DFT results

r²SCAN+rVV10 gives KHg2O2I in P6222 a shortest Hg–O bond length of 2.01 Å, a shortest K–O bond length of 2.63 Å and a shortest Hg–I bond length of 3.43 Å.
r²SCAN+rVV10 predicts that BaInP in Pnma has a shortest In–P bond length of 2.60 Å and a shortest Ba–P bond length of 3.19 Å.
DFT-r2SCAN predicts that KNbS2 in P63/mmc has a shortest Nb–S bond length of 2.52 Å and a shortest K–S bond length of 3.09 Å.
DFT-r2SCAN gives ZrCuSiAs in P4/nmm a shortest Cu–As bond length of 2.50 Å, a shortest Si–Si distance of 2.58 Å and a shortest Zr–As bond length of 2.77 Å.
r²SCAN+rVV10 predicts that Sr4As2O in I4/mmm has a shortest Sr–O bond length of 2.41 Å and a shortest Sr–As bond length of 3.11 Å.
r²SCAN+U predicts that CuFe2O2(PO4)2 in P21/c has a shortest P–O bond length of 1.52 Å, a shortest Cu–O bond length of 1.82 Å and a shortest Fe–O bond length of 1.91 Å.
DFT-r2SCAN gives Er2SiO4S in Cmce a shortest Si–O bond length of 1.62 Å, a shortest Er–O bond length of 2.22 Å and a shortest Er–S bond length of 2.72 Å.
DFT-r2SCAN predicts that CsZn4(BO3)3 in P2/c has a shortest B–O bond length of 1.34 Å, a shortest Zn–O bond length of 1.91 Å and a shortest Cs–O bond length of 3.12 Å.
DFT-r2SCAN gives CoMo2S4 in C2/c a shortest Co–S bond length of 2.35 Å and a shortest Mo–S bond length of 2.35 Å.
DFT-r2SCAN predicts that Ga4SnO7 in Pmn21 has a shortest Ga–O bond length of 1.78 Å and a shortest Sn–O bond length of 2.18 Å.
DFT-r2SCAN predicts that Ba2YbNbO6 in Fm-3m has a shortest Nb–O bond length of 2.00 Å, a shortest Yb–O bond length of 2.20 Å and a shortest Ba–O bond length of 2.97 Å.
r²SCAN+U predicts that K4Fe2O5 in P21/c has a shortest Fe–O bond length of 1.83 Å and a shortest K–O bond length of 2.61 Å.